- a shorted capacitor of polar (Pca21) HfO2 (001) between NiO2-ended LaNiO3(001) electrodes, 8 cation planes thick, cubic perovskite LaNiO3 strained to fit the film, abrupt single-domain model, polarization counted from cubic fluorite, at the interface that the polarization points away from: r²SCAN+rVV10 (remark: not checked against measurements; the electrode is strained by up to 6.6%; an electrode reconstructed) number of contacts per unit area between film O and electrode Ni atoms 7.6 per nm², shortest contact distance between film O and electrode Ni atoms 1.76 angstrom, average length of interfacial contacts between O atoms of the film and Ni atoms of the electrode 1.76 angstrom, number of contacts per unit area between film Hf and electrode O atoms 7.6 per nm², shortest contact distance between film Hf and electrode O atoms 2.28 angstrom, average length of interfacial contacts between Hf atoms of the film and O atoms of the electrode 2.28 angstrom